potarite (PdHg) (P4/mmm) by r2SCAN, from the optical spectrum => ħω_p (Drude) 6.70 eV
lithium titanium nitride (Li2TiN2) (P-3m1) by r²SCAN => high-frequency dielectric constant 8.82, frequency of the lowest Γ-point optical mode 112 1/cm, ω_max(Γ) with LO–TO splitting 742 1/cm
BaTeI (P4/nmm) by r2SCAN+rVV10 => volume 38.5 Å³/atom
intermetallic LuMgPdPt (F-43m) by r2SCAN, for the best-conducting or the mean polarisation => Epl of the lowest plasmon mode (best-conducting or average polarization) 12.31 eV
potassium silver fluoride (KAgF4) (C2/m) by r²SCAN => theoretical density 3.65 g/cm^3, ΔE vs. competing phases 18 meV/atom, cohesive energy (E_coh) 3.11 eV atom⁻¹; vs experiment: KAgF4 (KBrF4 type, I4/mcm): density = 3.81 g/cm³ (powder, X-ray density)
magnesium cobalt silicide (MgCoSi) (P4/nmm) by r²SCAN => intrinsic resistivity at 300 K 11.9 μΩ·cm
intermetallic Na4AuPb (Fmmm) by r²SCAN => volume 26.1 Å³/atom
yttrium gallium germanide (Y5GaGe2) (Cmcm) by r²SCAN => volume 25.6 Å³/atom
magnesium iridium copper boride (Mg2Ir5CuB2) (P4/mbm) by r²SCAN => volume 12.7 Å³/atom
Zr5AlPb3 (P63/mcm) by PBEsol, Reuss's bound at 300 K => PBEsol Reuss bulk modulus KR at room temperature 104.8 GPa
zinc fluoride (Zn3F7) (Cmmm) by r2SCAN+rVV10 => volume 12.6 Å³/atom
intermetallic Li2TiHg3 (P4/mmm) by r²SCAN (remark: the magnetic order is undecided) => total magnetic moment per atom 0.21 μB/atom